DFT results

GGA-PBE gives Si2GeN4 (P21/m) a lattice parameter a of 7.788 angstrom, a lattice constant b of 2.983 angstrom, a c lattice constant of 7.819 angstrom, a ρ_calc of 3.888 g/cm3, a mean nearest-neighbor separation of 1.757 angstrom and a conventional-cell β of 119.7 degrees. PET-MAD-S 1.6 (machine-learned potential) predicts that monoclinic BiK2CPO7 (P2_1/m) (uniaxial strain ∥ [100]: +3%) has a mean atomic volume of 17.4 Å^3/atom. GW (G₀W₀@PBE) gives tetragonal zirconium(IV) oxide (ZrO2) (P4_2/nmc) (under biaxial strain of -3.6% in the (001) plane) a calculated band-gap energy of 5.92 eV. When unstrained ZrO2 (tetragonal, P42/nmc) is measured, the band gap is 5.8 eV. LDA predicts that hexagonal BiZnPbCl (P-6m2) (under biaxial strain of +2% in the (0001) plane) has a DOS near EF (about ±0.2 eV) of 0.287 states/eV per atom. GGA-PBEsol gives trigonal AgYOS (P3m1) a lowest optical-branch frequency at the BZ center (negative for an imaginary mode) of -80.55 cm-1. LAK gives HfTiS4 (I-4m2) a heat of formation of -1.54 eV/atom. MACE-MPA-0 (machine-learned potential) gives an ultrathin sheet of HfPbNP (biaxial strain ε∥ = -3%) a strain energy of 16.37 meV atom⁻¹ and an average in-plane stress σ2D (+ tensile, − compressive) of -3.413 N/m. GGA-PBEsol gives trigonal Ga2In4As3Sb3 (P3m1) a mean atomic volume of 29.5 Å^3/atom. GGA-PBEsol predicts that tetragonal ZrHfSrBaO6 (P4_2/mmc) has a mean atomic volume of 14.2 Å^3/atom. EAM (force field) gives rhombohedral AuPd (R-3m) ((10-10)-plane biaxial strain: -1.5%, cell clamped out of plane) a strain energy of 8.983 meV atom⁻¹ and a mean in-plane stress (negative in compression) of -6.303 GPa. LDA gives triclinic gallium orthotantalate (GaTaO4) (P1) a ρ_calc of 6.274 g/cm3, a mean nearest-neighbor separation of 1.836 angstrom, a lattice parameter a of 5.043 angstrom, a lattice constant b of 5.208 angstrom and a c lattice constant of 10.89 angstrom. PET-OMat-S (machine-learned potential) predicts that YAlN2 (R-3m) has a mean atomic volume of 11.5 Å^3/atom. vdW-DF-C09 gives trigonal AlGa3B2N6 (P3m1) a DOS near EF (about ±0.4 eV) of 0.059 states/eV per atom. LDA gives monoclinic PtVTe4 (P2/m) (under biaxial strain of +3% in the (100) plane) a total magnetic moment per atom of 0.27 Bohr magnetons per atom. GGA-PBE gives MgHgSe2 (R3m) (+1.6% biaxial strain in the (0001) plane, other dimensions held) (remark: without LO-TO splitting) an ω_max(Γ) of 249 cm-1. Stillinger-Weber (force field) gives rhombohedral Hg2SeTe (R3m) (remark: without LO-TO splitting) an ω_max(Γ) of 206 cm-1.